Simulation summary

formula, symmetry, case, method, remark, result
Fe2TeSO8F2, C2, -, PBEsol, -, largest on-site spin moment 3.705 μB
indium(III) nitride, -, "(11-20) surface, 10.6 Å film", PBE, doubtful: it includes the strain energy of another functional's geometry, E_surf 1.30 J/m2